DFT results

crystal, space group, case, method, remark, result
MnSnTeO6, P-31c, -, r2SCAN+U, -, 298 K rms displacement ⟨u_c²⟩^(1/2) of manganese atoms 0.083 Å; √⟨u_⊥c²⟩ of Mn at 298 K 0.085 Å; 298 K rms displacement ⟨u_c²⟩^(1/2) of tin atoms 0.082 Å; √⟨u_⊥c²⟩ of Sn at 298 K 0.058 Å; 298 K rms displacement ⟨u_c²⟩^(1/2) of tellurium atoms 0.066 Å; √⟨u_⊥c²⟩ of Te at 298 K 0.055 Å
LaCrO3, Pm-3m, -, r2SCAN+U, -, net magnetic moment μ 0.00 μB/atom
Ho1 P1 S4, #142, T/K = 300, DFT-r2SCAN, -, lattice thermal conductivity κL in the a direction 1.4 W m-1 K-1; phonon thermal conductivity along b 1.4 W m-1 K-1; c-axis lattice thermal conductivity 1.4 W m-1 K-1
Ag2 In1 Mg1, #225, -, DFT-r2SCAN, without LO-TO splitting, highest optical phonon frequency at Γ 203 cm⁻¹
Ag2 Se1 Sn1 Te2, #36, -, HSE06 with spin–orbit coupling, -, Seebeck coefficient at zero doping and T = 300 K -465 uV/K; Seebeck coefficient at zero doping and T = 600 K -256 uV/K; Seebeck coefficient at zero doping and T = 900 K -176 uV/K
foordite (SnNb2O6), -, n-type carriers, HSE06 with spin–orbit coupling, -, absolute Seebeck coefficient S(T = 600 K) at doping level N = 1e+18 cm⁻³ -757 uV/K; absolute Seebeck coefficient S(T = 600 K) at doping level N = 1e+19 cm⁻³ -558 uV/K; absolute Seebeck coefficient S(T = 600 K) at doping level N = 1e+20 cm⁻³ -360 uV/K; absolute Seebeck coefficient S(T = 600 K) at doping level N = 1e+21 cm⁻³ -166 uV/K
As1 Co1 Ir1 O6, #163, -, r2SCAN+U, -, 298 K rms displacement ⟨u_c²⟩^(1/2) of cobalt atoms 0.078 Å; √⟨u_⊥c²⟩ of Co at 298 K 0.068 Å; 298 K rms displacement ⟨u_c²⟩^(1/2) of iridium atoms 0.060 Å; √⟨u_⊥c²⟩ of Ir at 298 K 0.053 Å; 298 K rms displacement ⟨u_c²⟩^(1/2) of arsenic atoms 0.074 Å; √⟨u_⊥c²⟩ of As at 298 K 0.057 Å
zincblende ZnSe, -, -, r2SCAN with spin–orbit coupling, -, intrinsic carrier concentration ni at T = 900 K 4.4e+14 cm^-3
O2 V1, #87, T/K = 300, r2SCAN+U, -, "median velocity of phonons carrying heat along the best-conducting direction 3.8 km/s; median phonon lifetime (heat-carrying modes, κ_max direction) 8.9 ps"
wurtzite GaAs, P63mc, -, DFT-r2SCAN, -, stiffness coefficient c11 141 GPa; stiffness coefficient c12 45.2 GPa; stiffness coefficient c13 28.0 GPa; stiffness coefficient c33 165 GPa; stiffness coefficient c44 38.5 GPa
RbVSe2, Fddd, -, r2SCAN+rVV10 and HSE06, -, wavenumber of the highest-lying longitudinal polar phonon 345 cm⁻¹
Nb9 O25 P1, #82, mobile holes (h⁺), HSE06 with spin–orbit coupling, -, peak τ-scaled power factor σS²/τ at 300 K 5.4 ×10¹⁰ W/(m K² s); peak τ-scaled power factor σS²/τ at 600 K 8.4 ×10¹⁰ W/(m K² s); peak τ-scaled power factor σS²/τ at 900 K 11 ×10¹⁰ W/(m K² s)